Simulation summary

wurtzite InN (P63mc) by DFT-HSE06 => E<sub>f</sub> 0.07 eV/atom; vs observed: formation enthalpy -4.8 kcal/mol (298 K)
CoNi<sub>4</sub>Ag<sub>3</sub> (Cmmm) by DFT-r2SCAN => E<sub>f</sub> 0.31 eV/atom
SrRh<sub>2</sub>SiAs (I4mm) by DFT-HSE06 (remark: doubtful: it includes the strain energy of another functional's geometry) => E<sub>f</sub> -1.03 eV/atom
Zr2NiS4 (Cm) by DFT (LDA) (remark: doubtful: it includes the strain energy of another functional's geometry) => E<sub>f</sub> -1.62 eV/atom
MnP-type PdGe (Pnma) by r2SCAN+SOC (remark: doubtful: it includes the strain energy of another functional's geometry) => E<sub>f</sub> -0.42 eV/atom
Ti<sub>6</sub>CrGa<sub>5</sub> (Immm) by DFT (LDA) (remark: doubtful: it includes the strain energy of another functional's geometry) => E<sub>f</sub> -0.44 eV/atom
PtPdSi4 (R-3m) by DFT-r2SCAN => E<sub>f</sub> -0.28 eV/atom
Mg<sub>12</sub>RhIn<sub>3</sub> (P4/mmm) by DFT-HSE06 => E<sub>f</sub> -0.15 eV/atom
Zr4Ti4CuAg3 (Cm) by DFT-PBEsol => E<sub>f</sub> -0.09 eV/atom
RbKMg<sub>2</sub>BiSb (Imm2) by DFT-r2SCAN => E<sub>f</sub> -0.68 eV/atom
TaNb<sub>3</sub>Mn<sub>2</sub>In<sub>2</sub> (I4/mmm) by MACE-MPA-0 (machine-learned potential) => E<sub>f</sub> 0.00 eV/atom
MgZnHfO4 (Cm) by DFT-HSE06 => E<sub>f</sub> -2.80 eV/atom
Mg<sub>6</sub>PtGa<sub>2</sub> (P-62m) by PET-OMat-S (machine-learned potential) => E<sub>f</sub> -0.34 eV/atom
SrCaIr<sub>3</sub>Rh (R3m) by DFT-PBEsol => E<sub>f</sub> -0.30 eV/atom
Ag7AuSn (Imm2) by DFT-PBEsol => E<sub>f</sub> -0.04 eV/atom
Fe5Ni3Ir3Ga (C2) by DFT-r2SCAN (remark: doubtful) => E<sub>f</sub> -0.17 eV/atom
NbPtGe (Pnma) by PET-OMat-S (machine-learned potential) => E<sub>f</sub> -0.55 eV/atom
ZrAgAl (P6<sub>3</sub>/mmc) by MS0 (remark: doubtful: it includes the strain energy of another functional's geometry) => E<sub>f</sub> -0.39 eV/atom
MnSn<sub>4</sub>TeSe<sub>4</sub> (I4/m) by DFT-r2SCAN => E<sub>f</sub> -0.44 eV/atom
disilicon carbide (Si<sub>2</sub>C) (P2/m) by DFT-HSE06 (remark: doubtful: it includes the strain energy of another functional's geometry) => E<sub>f</sub> 0.18 eV/atom
Hf3Ti2S5Se5 (Cm) by DFT-HSE06 (remark: doubtful: it includes the strain energy of another functional's geometry) => E<sub>f</sub> -1.51 eV/atom
MgZr<sub>3</sub>Ir<sub>2</sub>NiGa<sub>2</sub> (Amm2) by optB88-vdW (remark: doubtful: it includes the strain energy of another functional's geometry) => E<sub>f</sub> -0.72 eV/atom
Au3In5Sn (Imm2) by MACE-MPA-0 (machine-learned potential) => E<sub>f</sub> -0.23 eV/atom
HfPt<sub>4</sub>S<sub>4</sub>Se<sub>6</sub> (Cm), two-dimensional crystal, number of layers: 1 by MACE-MPA-0+D3(BJ) (machine-learned potential) => E<sub>f</sub> -0.45 eV/atom